Calculated properties

Within SevenNet-0 (machine-learned potential), Ti2HfSr3O9 [P4/mmm] (under uniaxial strain of -1.2% in the [001] direction) is found to have a strain energy E_s of 1.634 meV/atom and a tension-positive uniaxial stress of -3.435 GPa.
TiHfPb2O6 [Fm-3m] (under biaxial strain of +1.5% in the (001) plane) was studied in PBE+U, where its strain energy E_s equals 5.997 meV/atom and its direction-averaged in-plane stress σ_ip (positive for tension) equals 4.524 GPa.